Relaxed structures from a DFT study of interstitial H near the interface of amorphous HfO2 on monolayer WSe2

They can include metastable forms and reference structures, such as a clean host or a free molecule. Learned potentials proposed many of the starting structures, and made any amorphous part.

A periodic cell (H9Hf50O104Se32W16, charge +1), relaxed in r2SCAN+rVV10:
211
Lattice="13.1978 0 0 0 11.4296 0 0 0 20.1295" pbc="T T T"
Se 6.971 3.494 1.538
Se 8.64 6.386 1.54
Se 1.998 0.627 1.64
Se 8.655 0.642 1.561
Se 11.944 0.646 1.608
Se 5.306 0.66 1.609
Se 0.369 3.494 1.598
Se 3.629 3.464 1.606
Se 10.314 3.492 1.563
Se 2.003 6.372 1.608
Se 5.278 6.366 1.561
Se 11.948 6.356 1.586
Se 0.375 9.222 1.609
Se 7.003 9.249 1.572
Se 10.307 9.234 1.583
Se 3.635 9.262 1.624
W 5.328 2.574 3.247
W 8.642 2.556 3.208
W 3.647 5.395 3.239
W 6.978 5.414 3.183
W 10.284 5.405 3.218
W 5.321 8.294 3.213
W 8.642 8.283 3.226
W 7 11.147 3.238
W 1.996 2.535 3.289
W 11.922 2.549 3.27
W 0.36 5.4 3.265
W 2.02 8.274 3.283
W 11.928 8.256 3.262
W 0.365 11.112 3.304
W 3.667 11.135 3.301
W 10.285 11.131 3.26
Se 5.328 6.369 4.834
Se 5.366 0.684 4.935
Se 8.636 0.673 4.909
Se 0.351 3.512 4.948
Se 3.658 3.503 4.917
Se 7.013 3.53 4.857
Se 10.256 3.518 4.902
Se 11.902 6.349 4.928
Se 2.007 6.352 4.915
Se 8.618 6.358 4.858
Se 3.696 9.209 4.939
Se 6.981 9.227 4.887
Se 10.272 9.217 4.924
Se 2.014 0.638 4.975
Se 11.909 0.653 4.953
Se 0.364 9.199 4.958
H 5.922 6.567 7.025
H 2.856 5.713 7.146
O 5.432 3.483 7.28
H 8.445 7.054 7.329
H 0.354 0.381 7.54
O 3.548 6.102 7.697
O 0.096 10.892 7.727
O 0.947 2.124 7.776
O 10.963 2.514 7.843
O 6.197 6.261 7.905
O 8.36 7.755 7.991
Hf 5.973 1.759 8.074
O 4.009 1.013 8.247
O 2.772 9.452 8.178
O 7.976 1.379 8.451
O 13.09 5.042 8.532
Hf 12.67 3.166 8.639
O 1.034 7.675 8.557
Hf 5 4.723 8.764
O 11.916 8.648 8.897
O 10.645 6.406 9.016
O 6.015 11.22 8.954
Hf 2.402 1.932 9.077
Hf 3.015 7.585 9.052
Hf 0.642 9.666 9.101
O 3.158 3.874 9.196
O 5.049 8.672 9.191
Hf 9.976 8.28 9.298
Hf 4.065 10.544 9.26
Hf 9.894 2.033 9.367
Hf 12.693 6.718 9.534
Hf 6.762 7.531 9.451
O 8.743 3.749 9.628
O 5.792 2.888 9.713
O 9.85 11.219 9.727
O 2.089 0.025 9.812
O 8.082 9.22 9.843
Hf 7.789 11.252 9.887
O 4.349 6.37 10.094
O 11.726 1.341 10.3
O 0.803 2.893 10.259
O 6.54 5.395 10.266
O 11.264 3.648 10.358
Hf 9.876 5.206 10.588
O 1.81 6.243 10.606
O 2.259 9.077 10.615
O 8.785 7.057 10.729
O 13.037 10.567 10.929
Hf 7.253 3.365 11.049
Hf 2.264 4.309 11.039
O 8.354 1.47 11.105
O 3.166 2.161 11.136
O 13.146 7.985 11.173
O 10.493 8.986 11.211
O 4.306 10.794 11.336
Hf 11.138 11.1 11.346
O 11.54 6.078 11.386
O 6.393 7.908 11.549
O 7.063 10.524 11.704
Hf 12.576 2.632 11.825
Hf 1.67 10.99 11.826
Hf 5.281 6.15 11.862
O 8.778 4.395 12.131
Hf 1.76 7.733 12.108
Hf 8.452 8.76 12.065
O 6.267 1.932 12.329
O 3.773 4.78 12.26
Hf 4.375 1.274 12.398
O 0.819 4.214 12.421
O 3.837 7.855 12.468
Hf 11.716 7.643 12.648
Hf 5.28 9.405 12.627
O 0.739 1.242 12.679
O 6.228 4.435 12.655
O 11.245 1.217 12.784
O 9.375 10.678 12.883
Hf 7.629 0.54 13.135
O 1.358 9.484 13.169
O 2.938 0.172 13.342
O 11.734 3.701 13.371
O 9.76 8.072 13.509
O 0.478 7.011 13.554
O 5.591 11.315 13.645
O 7.153 8.949 13.703
O 11.939 9.508 13.675
O 8.553 2.27 13.817
O 3.683 2.511 13.968
Hf 7.869 4.251 13.976
O 5.284 6.404 14.027
O 8.01 6.253 14.11
Hf 4.434 4.388 14.203
Hf 13.184 5.029 14.155
O 11.443 6.207 14.17
Hf 10.521 2.375 14.297
Hf 1.862 1.532 14.449
O 2.844 5.53 14.597
O 4.811 9.023 14.665
Hf 10.267 10.024 14.758
O 0.683 3.111 14.874
Hf 6.67 7.566 15.113
Hf 0.361 9.42 15.069
O 7.688 11.37 15.13
O 6.258 3.97 15.173
O 9.609 4.264 15.182
Hf 9.765 6.516 15.19
Hf 3.545 7.267 15.258
O 10.184 0.638 15.361
O 1.253 11.247 15.456
Hf 5.642 10.742 15.587
O 2.059 8.549 15.759
O 10.141 8.382 15.955
O 11.934 10.333 16.025
O 11.52 2.591 16.128
H 3.569 3.018 16.128
O 13.187 5.189 16.181
O 5.227 7.077 16.422
O 2.351 2.087 16.519
O 4.146 3.755 16.5
O 7.961 6.81 16.467
O 6.714 9.35 16.61
O 6.068 1.153 16.674
O 12.882 8.019 16.834
O 8.14 2.85 16.905
Hf 0.247 3.223 16.936
O 4.028 11.075 16.853
Hf 8.338 0.766 16.954
Hf 6.236 3.356 17.123
O 10.246 5.855 17.116
O 2.988 6.575 17.088
Hf 11.415 0.57 17.186
Hf 10.116 3.733 17.289
O 9.616 10.611 17.288
Hf 1.975 0.138 17.423
O 0.117 1.187 17.598
Hf 1.698 7.996 17.817
Hf 10.826 8.91 17.819
Hf 12.383 6.137 17.926
O 9.989 1.705 18.021
O 6.396 5.122 18.066
O 11.919 4.103 18.186
Hf 3.193 3.071 18.331
Hf 4.753 6.533 18.269
O 1.386 9.942 18.291
Hf 8.158 6.425 18.354
Hf 5.114 0.486 18.469
O 1.398 3.707 18.472
O 7.311 0.071 18.562
O 8.897 8.334 18.621
Hf 7.145 9.446 18.569
O 5.244 2.568 18.729
O 11.793 10.535 18.719
O 3.116 1.087 18.872
O 9.001 4.571 18.933
O 0.847 6.589 18.866
O 6.481 7.513 18.922
O 3.6 8.132 18.921
H 12.739 10.397 18.92
O 11.327 7.437 18.977
O 3.627 4.999 19.135
H 2.709 5.345 19.188
H 4.112 8.96 19.153
O 5.301 10.067 19.17
H 8.515 3.979 19.524

A periodic cell (H9Hf50O104Se32W16, net moment 1 μB), relaxed in r2SCAN+rVV10:
211
Lattice="13.1978 0 0 0 11.4296 0 0 0 20.1295" pbc="T T T"
Se 5.323 0.688 1.519
Se 6.963 3.506 1.546
Se 8.64 6.407 1.522
Se 2.018 0.628 1.647
Se 8.644 0.652 1.567
Se 11.949 0.666 1.591
Se 0.38 3.506 1.592
Se 3.642 3.466 1.618
Se 10.315 3.505 1.555
Se 2.012 6.377 1.609
Se 5.28 6.384 1.554
Se 11.951 6.365 1.581
Se 0.375 9.228 1.599
Se 3.628 9.296 1.639
Se 7.001 9.275 1.571
Se 10.31 9.251 1.571
W 8.649 2.572 3.202
W 3.662 5.412 3.238
W 6.985 5.449 3.176
W 10.279 5.421 3.208
W 5.319 8.307 3.207
W 8.655 8.297 3.215
W 10.304 11.142 3.248
W 6.938 11.196 3.237
W 1.998 2.543 3.286
W 5.329 2.516 3.251
W 11.927 2.562 3.261
W 0.368 5.411 3.262
W 2.002 8.275 3.278
W 11.926 8.269 3.252
W 0.348 11.113 3.293
W 3.76 11.2 3.292
Se 7.012 3.54 4.846
Se 5.335 6.39 4.833
Se 8.632 0.683 4.894
Se 11.913 0.672 4.95
Se 0.355 3.521 4.944
Se 3.664 3.507 4.907
Se 10.259 3.534 4.891
Se 2.015 6.359 4.916
Se 8.622 6.38 4.855
Se 11.9 6.361 4.918
Se 0.36 9.207 4.949
Se 3.695 9.241 4.923
Se 6.983 9.248 4.873
Se 10.275 9.234 4.917
Se 2.031 0.634 4.952
Se 5.405 0.716 5.031
H 5.86 6.657 7.042
H 2.904 5.812 7.061
O 5.432 3.461 7.267
H 8.481 7.087 7.301
H 0.373 0.372 7.501
O 3.543 6.118 7.723
O 0.132 10.878 7.695
O 0.945 2.095 7.771
O 10.959 2.541 7.822
O 6.151 6.317 7.904
Hf 5.971 1.726 8.029
O 8.399 7.75 8.004
O 2.813 9.392 8.206
O 4.031 0.982 8.282
O 7.973 1.372 8.464
O 13.083 5.046 8.517
Hf 12.685 3.164 8.613
O 1.041 7.676 8.557
Hf 5.001 4.712 8.727
O 11.94 8.658 8.915
O 6.035 11.145 8.921
O 10.677 6.412 9.05
Hf 2.4 1.91 9.075
O 3.171 3.809 9.143
Hf 2.99 7.526 9.121
Hf 0.653 9.666 9.081
Hf 9.909 2.037 9.34
Hf 10.011 8.28 9.31
Hf 4.084 10.497 9.27
O 5.002 8.532 9.353
Hf 6.834 7.493 9.481
O 8.762 3.763 9.615
Hf 12.733 6.702 9.571
O 5.824 2.912 9.688
O 9.86 11.229 9.711
O 2.102 11.412 9.787
O 8.108 9.213 9.872
Hf 7.794 11.242 9.882
O 11.777 1.348 10.217
O 0.839 2.946 10.239
O 6.482 5.503 10.202
O 4.052 6.038 10.237
O 11.283 3.649 10.353
Hf 9.902 5.203 10.608
O 1.614 6.244 10.625
O 2.229 9.058 10.644
O 8.783 7.042 10.736
O 13.046 10.576 10.907
Hf 7.283 3.327 11.018
Hf 2.367 4.372 10.999
O 8.358 1.458 11.103
O 3.168 2.136 11.124
O 13.107 8.021 11.221
O 10.484 8.993 11.225
O 4.285 10.776 11.341
Hf 11.158 11.136 11.31
O 11.561 6.062 11.419
O 6.382 7.857 11.601
O 7.041 10.512 11.697
Hf 12.61 2.691 11.78
Hf 1.687 10.957 11.794
Hf 5.221 6.083 11.901
O 8.852 4.346 12.139
Hf 1.71 7.736 12.143
Hf 8.436 8.763 12.073
O 6.265 1.916 12.305
Hf 4.371 1.289 12.411
O 0.901 4.212 12.425
O 3.748 4.693 12.412
O 6.315 4.449 12.524
O 3.811 7.815 12.466
O 0.694 1.224 12.64
Hf 5.267 9.383 12.61
O 11.192 1.305 12.666
Hf 11.684 7.654 12.668
O 9.353 10.674 12.884
Hf 7.618 0.531 13.136
O 1.353 9.493 13.175
O 2.918 0.16 13.321
O 11.833 3.706 13.4
O 9.729 8.059 13.517
O 0.44 7.101 13.635
O 5.58 11.305 13.646
O 7.139 8.96 13.725
O 11.906 9.522 13.688
O 8.524 2.266 13.816
Hf 7.811 4.243 13.934
O 3.652 2.469 13.983
O 7.959 6.243 14.095
O 5.203 6.305 14.088
Hf 10.504 2.426 14.225
Hf 0.07 5.061 14.163
O 11.44 6.196 14.171
Hf 1.777 1.488 14.368
Hf 4.239 4.364 14.429
O 2.64 5.598 14.619
O 4.787 9.001 14.64
Hf 10.224 10.03 14.775
O 0.765 3.137 14.977
O 6.196 3.88 15.09
Hf 6.626 7.548 15.099
Hf 0.33 9.382 15.069
O 7.699 11.387 15.135
O 10.327 0.654 15.217
O 9.572 4.285 15.15
Hf 9.738 6.507 15.159
Hf 3.491 7.294 15.279
O 1.218 11.237 15.43
Hf 5.632 10.724 15.591
O 2.058 8.598 15.808
H 3.596 1.915 16.018
O 10.167 8.353 15.953
O 11.457 2.649 16.098
O 11.937 10.288 16.06
O 13.12 5.248 16.181
O 2.689 1.917 16.363
O 7.936 6.845 16.447
O 5.184 7.128 16.432
O 4.199 3.976 16.593
O 6.689 9.35 16.615
O 6.007 1.154 16.659
O 12.892 8.017 16.847
O 8.113 2.865 16.873
O 4.021 11 16.858
Hf 8.294 0.783 16.965
Hf 0.106 3.327 16.958
Hf 11.432 0.616 17.07
Hf 6.191 3.411 17.09
O 10.176 5.861 17.115
O 2.952 6.574 17.098
O 9.623 10.644 17.092
Hf 10.033 3.748 17.256
Hf 1.99 0.087 17.414
O 0.176 1.238 17.444
Hf 10.8 8.977 17.792
Hf 12.32 6.2 17.927
Hf 1.684 7.982 17.857
O 9.974 1.687 17.954
O 6.441 5.153 18.053
Hf 3.279 3.169 18.239
O 11.852 4.147 18.194
O 1.434 3.651 18.333
Hf 4.748 6.495 18.256
Hf 8.178 6.457 18.338
O 1.408 9.935 18.331
O 7.305 0.064 18.546
Hf 5.088 0.501 18.487
O 8.871 8.408 18.576
Hf 7.073 9.433 18.593
O 5.265 2.593 18.709
O 11.709 10.646 18.693
O 3.113 1.137 18.792
O 8.979 4.58 18.928
O 0.792 6.573 18.878
O 6.465 7.505 18.914
O 3.592 8.084 18.944
O 11.266 7.498 18.959
H 12.613 10.524 19.028
O 3.601 5.019 19.201
H 4.075 8.916 19.198
O 5.251 10.079 19.172
H 2.694 5.367 19.335
H 8.475 4.019 19.536

A periodic cell (H9Hf50O104Se32W16, charge -1), relaxed in r2SCAN+rVV10:
211
Lattice="13.1978 0 0 0 11.4296 0 0 0 20.1295" pbc="T T T"
Se 5.268 0.665 1.445
Se 8.594 6.342 1.524
Se 8.577 0.568 1.596
Se 11.923 0.611 1.588
Se 0.359 3.442 1.596
Se 3.634 3.425 1.648
Se 10.276 3.441 1.561
Se 6.908 3.455 1.574
Se 1.988 6.322 1.609
Se 11.914 6.303 1.581
Se 5.254 6.366 1.56
Se 0.345 9.171 1.605
Se 6.995 9.24 1.622
Se 10.284 9.182 1.577
Se 2.004 0.562 1.691
Se 3.598 9.273 1.684
W 8.612 2.514 3.207
W 6.94 5.421 3.194
W 10.236 5.359 3.212
W 8.656 8.217 3.235
W 5.297 8.267 3.233
W 5.296 2.374 3.281
W 1.97 2.496 3.301
W 11.896 2.502 3.264
W 0.34 5.349 3.261
W 3.645 5.394 3.253
W 1.953 8.215 3.289
W 11.899 8.209 3.257
W 0.298 11.048 3.305
W 10.299 11.065 3.251
W 3.813 11.198 3.322
W 6.786 11.199 3.267
Se 6.973 3.486 4.845
Se 8.593 0.605 4.878
Se 0.321 3.465 4.949
Se 3.647 3.462 4.914
Se 10.222 3.469 4.893
Se 1.978 6.303 4.927
Se 8.591 6.312 4.882
Se 11.869 6.295 4.915
Se 5.307 6.36 4.858
Se 3.657 9.209 4.934
Se 6.972 9.22 4.886
Se 10.259 9.172 4.928
Se 2.011 0.572 4.955
Se 11.878 0.619 4.965
Se 0.324 9.147 4.964
Se 5.382 0.685 5.184
H 2.93 5.8 7.03
H 5.902 6.566 7.016
O 5.423 3.467 7.293
H 8.449 7.081 7.301
H 0.367 0.369 7.511
O 3.543 6.096 7.72
O 0.98 2.123 7.781
O 11.008 2.479 7.847
O 0.1 10.904 7.775
O 6.179 6.266 7.901
Hf 5.984 1.713 8.007
O 8.377 7.733 8.016
O 2.778 9.452 8.217
O 4.028 0.997 8.304
O 7.995 1.357 8.465
O 13.117 5.065 8.498
Hf 12.709 3.193 8.606
O 1.049 7.685 8.563
Hf 5.009 4.7 8.758
O 11.93 8.649 8.917
O 10.677 6.402 9.03
O 6.032 11.192 8.968
Hf 2.411 1.917 9.097
Hf 3.027 7.564 9.063
Hf 0.665 9.67 9.124
O 3.166 3.852 9.222
O 5.041 8.634 9.224
Hf 9.913 2.011 9.346
Hf 9.995 8.267 9.305
Hf 4.081 10.529 9.29
Hf 12.731 6.718 9.538
Hf 6.77 7.498 9.456
O 8.78 3.734 9.608
O 5.821 2.88 9.698
O 9.866 11.18 9.724
O 2.096 0.011 9.846
O 8.096 9.194 9.874
Hf 7.804 11.238 9.892
O 4.294 6.305 10.139
O 6.555 5.412 10.225
O 0.805 2.885 10.25
O 11.312 3.644 10.323
O 11.689 1.321 10.362
Hf 9.917 5.179 10.581
O 1.767 6.228 10.615
O 2.263 9.061 10.648
O 8.82 7.031 10.76
Hf 7.27 3.345 11.013
O 13.047 10.564 10.961
O 8.37 1.446 11.118
Hf 2.302 4.307 11.057
O 3.171 2.156 11.165
O 13.153 7.999 11.177
O 10.507 8.966 11.231
O 11.579 6.053 11.401
O 4.296 10.789 11.368
Hf 11.141 11.069 11.36
O 6.384 7.874 11.548
O 7.069 10.504 11.714
Hf 12.593 2.603 11.817
Hf 5.285 6.093 11.884
Hf 1.693 10.962 11.861
O 8.851 4.349 12.115
Hf 1.774 7.713 12.126
Hf 8.43 8.728 12.059
O 6.277 1.919 12.326
O 3.761 4.763 12.332
Hf 4.384 1.277 12.422
O 0.794 4.208 12.385
O 3.821 7.876 12.526
O 0.758 1.24 12.65
O 6.319 4.43 12.573
Hf 11.728 7.632 12.627
Hf 5.292 9.397 12.67
O 11.289 1.131 12.868
O 9.37 10.673 12.889
Hf 7.595 0.532 13.14
O 1.38 9.455 13.204
O 11.681 3.67 13.338
O 2.944 0.179 13.388
O 0.435 7.01 13.533
O 9.798 8.123 13.548
O 7.165 8.894 13.686
O 11.993 9.505 13.694
O 5.596 11.286 13.667
O 8.566 2.241 13.855
Hf 7.902 4.266 13.935
O 3.706 2.538 13.977
O 5.28 6.401 13.996
Hf 13.145 5.037 14.095
O 8.074 6.269 14.08
O 11.4 6.206 14.16
Hf 10.534 2.33 14.294
Hf 1.861 1.561 14.448
Hf 4.327 4.458 14.398
O 2.75 5.68 14.557
O 4.837 9.067 14.695
Hf 10.305 9.945 14.664
O 0.67 3.141 14.804
O 6.299 4.16 15.13
Hf 6.677 7.531 15.127
Hf 0.382 9.389 15.13
O 7.656 11.366 15.145
H 4.864 1.88 15.234
O 9.611 4.251 15.214
Hf 9.759 6.534 15.234
Hf 3.542 7.382 15.233
O 10.108 0.52 15.499
O 1.11 11.309 15.453
Hf 5.653 10.804 15.698
O 2.19 8.765 15.791
O 5.543 1.557 15.85
O 9.964 8.465 16.035
O 11.53 2.538 16.08
O 13.147 5.187 16.099
O 11.818 10.247 16.152
O 2.301 2.067 16.446
O 5.196 6.988 16.365
O 4.191 4.015 16.485
O 7.94 6.68 16.485
O 6.703 9.197 16.513
O 13.107 7.904 16.604
Hf 8.436 0.766 16.857
O 8.065 2.771 16.891
Hf 0.26 3.267 16.869
Hf 6.165 3.416 17.021
O 3.99 11.021 17
O 10.292 5.864 17.112
O 2.943 6.648 17.054
Hf 11.534 0.597 17.209
Hf 10.128 3.747 17.277
Hf 1.947 0.147 17.398
O 6.642 0.119 17.638
O 0.119 1.265 17.658
Hf 12.406 6.21 17.805
Hf 1.697 8.046 17.827
Hf 10.515 9.006 17.95
O 9.037 10.549 17.858
O 10.04 1.677 17.979
Hf 3.215 3.123 18.052
O 11.93 4.125 18.106
O 6.342 5.094 18.138
Hf 4.69 6.495 18.223
O 1.444 3.845 18.294
O 1.255 9.984 18.26
Hf 8.022 6.349 18.404
Hf 7.163 9.474 18.432
O 5.219 2.428 18.51
Hf 4.876 0.406 18.723
O 8.809 8.199 18.75
O 2.957 1.169 18.847
O 0.797 6.657 18.846
O 6.403 7.553 18.791
O 11.416 7.593 18.834
O 11.619 10.612 18.773
O 8.974 4.51 18.888
O 3.601 8.127 18.922
H 12.54 10.373 19.001
O 3.655 4.938 19.132
H 4.106 8.86 19.334
O 5.469 10.063 19.335
H 2.752 5.235 19.356
H 8.553 3.907 19.519

A periodic cell (H9Hf50O104Se32W16, charge -1), relaxed in r2SCAN+rVV10:
211
Lattice="13.1978 0 0 0 11.4296 0 0 0 20.1295" pbc="T T T"
Se 5.3 0.689 1.399
Se 5.269 6.395 1.548
Se 8.631 6.391 1.495
Se 8.621 0.625 1.589
Se 11.953 0.659 1.591
Se 0.385 3.491 1.595
Se 3.66 3.457 1.642
Se 6.938 3.496 1.559
Se 10.307 3.487 1.553
Se 11.947 6.346 1.577
Se 2.006 6.367 1.61
Se 0.37 9.216 1.596
Se 10.319 9.234 1.562
Se 7.004 9.299 1.584
Se 2.03 0.609 1.672
Se 3.614 9.313 1.659
W 8.643 2.562 3.2
W 3.669 5.437 3.243
W 10.262 5.408 3.199
W 6.971 5.473 3.169
W 5.312 8.306 3.205
W 8.682 8.263 3.201
W 11.924 8.254 3.249
W 10.322 11.109 3.245
W 6.817 11.26 3.239
W 5.328 2.394 3.255
W 1.996 2.535 3.294
W 11.925 2.554 3.263
W 0.367 5.393 3.264
W 1.98 8.262 3.28
W 0.333 11.091 3.298
W 3.841 11.24 3.292
Se 6.99 3.536 4.822
Se 5.337 6.406 4.84
Se 6.994 9.267 4.844
Se 2.048 0.612 4.942
Se 8.618 0.654 4.872
Se 3.686 3.498 4.895
Se 10.246 3.523 4.886
Se 2.01 6.35 4.924
Se 11.89 6.342 4.91
Se 8.615 6.368 4.86
Se 10.275 9.213 4.913
Se 3.689 9.255 4.913
Se 11.907 0.663 4.956
Se 0.353 3.507 4.95
Se 0.35 9.189 4.954
Se 5.412 0.717 5.164
H 2.974 5.837 7.006
H 5.897 6.637 7.043
O 5.458 3.451 7.282
H 8.492 7.098 7.302
H 0.394 0.335 7.482
O 3.56 6.097 7.735
O 0.147 10.849 7.7
O 0.961 2.061 7.771
O 10.947 2.548 7.81
O 6.173 6.307 7.916
Hf 5.979 1.7 8.011
O 8.418 7.741 8.024
O 2.828 9.366 8.217
O 4.046 0.962 8.307
O 7.979 1.361 8.471
O 13.086 5.008 8.54
Hf 12.692 3.119 8.599
O 1.052 7.648 8.562
Hf 5.022 4.695 8.733
O 11.953 8.637 8.929
O 6.046 11.126 8.941
Hf 2.411 1.885 9.082
O 3.194 3.782 9.147
O 10.692 6.386 9.074
Hf 3.001 7.5 9.124
Hf 0.671 9.64 9.083
Hf 9.914 2.036 9.33
Hf 10.029 8.253 9.332
Hf 4.094 10.476 9.283
O 5.018 8.511 9.374
Hf 6.849 7.483 9.494
O 8.767 3.756 9.631
Hf 12.751 6.67 9.581
O 5.837 2.898 9.701
O 9.869 11.237 9.703
O 2.115 11.385 9.796
O 8.133 9.203 9.898
Hf 7.8 11.234 9.894
O 11.836 1.334 10.136
O 0.862 2.936 10.228
O 6.494 5.503 10.211
O 4.056 6.014 10.252
O 11.282 3.619 10.356
Hf 9.915 5.181 10.636
O 1.619 6.215 10.628
O 2.244 9.027 10.65
O 8.811 7.029 10.765
O 13.062 10.549 10.904
Hf 7.286 3.308 11.026
Hf 2.393 4.351 10.995
O 8.346 1.443 11.114
O 3.177 2.113 11.135
O 13.12 7.995 11.231
O 10.507 8.995 11.244
Hf 11.186 11.144 11.263
O 11.583 6.03 11.439
O 4.286 10.755 11.355
O 6.402 7.843 11.621
O 7.044 10.5 11.712
Hf 12.635 2.679 11.753
Hf 1.703 10.916 11.808
Hf 5.237 6.069 11.912
Hf 8.458 8.765 12.093
O 8.874 4.313 12.166
Hf 1.728 7.708 12.154
Hf 4.373 1.275 12.432
O 6.27 1.916 12.351
O 0.925 4.174 12.422
O 3.777 4.658 12.411
O 6.348 4.45 12.525
O 3.829 7.792 12.486
O 0.684 1.186 12.635
O 11.164 1.333 12.559
Hf 5.287 9.372 12.621
Hf 11.706 7.63 12.684
O 9.35 10.651 12.915
Hf 7.619 0.514 13.163
O 1.377 9.453 13.18
O 2.92 0.14 13.333
O 11.843 3.688 13.377
O 9.749 8.052 13.549
O 0.45 7.061 13.628
O 7.172 8.954 13.746
O 5.575 11.283 13.657
O 8.558 2.235 13.849
O 11.955 9.46 13.754
O 3.64 2.446 14.001
Hf 7.82 4.211 13.954
O 7.966 6.215 14.129
O 5.219 6.28 14.1
Hf 10.54 2.395 14.197
Hf 0.08 5.03 14.15
O 11.443 6.174 14.185
Hf 1.754 1.452 14.374
Hf 4.223 4.345 14.434
O 2.634 5.591 14.59
O 4.827 8.983 14.642
Hf 10.262 9.966 14.786
O 0.74 3.094 14.967
O 10.606 0.565 15.058
O 6.18 3.841 15.084
Hf 6.635 7.542 15.113
Hf 0.354 9.304 15.133
O 7.657 0.026 15.165
O 9.578 4.27 15.169
Hf 9.744 6.481 15.186
Hf 3.514 7.287 15.259
O 1.182 11.223 15.438
Hf 5.609 10.723 15.619
O 2.184 8.661 15.798
H 3.557 1.907 16.027
O 10.188 8.304 16.013
O 11.43 2.632 16.096
O 13.115 5.186 16.153
O 11.956 10.153 16.204
O 2.652 1.911 16.375
O 5.188 7.131 16.441
O 7.931 6.86 16.477
O 4.172 3.973 16.597
O 5.981 1.149 16.72
O 13.11 7.851 16.671
O 6.667 9.37 16.657
O 8.075 2.864 16.885
O 9.567 10.676 16.922
O 3.994 11.008 16.857
Hf 11.426 0.589 17.01
Hf 8.214 0.782 17.037
Hf 0.081 3.292 16.961
Hf 6.152 3.386 17.09
O 10.15 5.846 17.148
O 2.957 6.53 17.061
Hf 10.015 3.732 17.257
Hf 1.963 0.054 17.413
O 0.142 1.207 17.453
Hf 12.34 6.215 17.845
Hf 1.707 7.939 17.833
O 9.941 1.651 17.9
Hf 10.614 9.034 17.87
O 6.43 5.132 18.044
Hf 3.237 3.154 18.245
O 11.839 4.15 18.169
Hf 4.719 6.447 18.245
O 1.393 3.629 18.343
O 1.401 9.886 18.297
Hf 8.13 6.417 18.364
Hf 5.038 0.503 18.544
O 7.269 0.029 18.615
O 8.804 8.414 18.635
O 5.219 2.6 18.718
Hf 6.965 9.404 18.666
O 11.475 10.729 18.746
O 3.068 1.125 18.798
O 8.95 4.549 18.934
O 0.781 6.54 18.851
O 6.421 7.46 18.932
O 11.363 7.586 18.871
O 3.58 8.013 18.965
O 3.565 4.995 19.206
H 4.042 8.854 19.227
O 5.153 10.047 19.161
H 12.279 10.659 19.28
H 2.67 5.35 19.388
H 8.464 3.995 19.565
